Computed values

2H-YCuO2 (P63/mmc) was studied in HSE06, where its theoretical smallest valence-to-conduction band gap at the same k-point equals 4.100 eV.
Pb6S5Se (C2/m) was studied in HISS+SOC, where its theoretical smallest valence-to-conduction band gap at the same k-point equals 0.319 eV.
Within GFN1-xTB (tight binding), AlB3N4 (P-43m) (-0.5% uniaxial strain along [110]) is found to have a theoretical smallest valence-to-conduction band gap at the same k-point of 5.246 eV.
B2NP (Pmn21) (-2.25% uniaxial strain along [010]) was studied in GFN1-xTB (tight binding), where its theoretical smallest valence-to-conduction band gap at the same k-point equals 2.147 eV.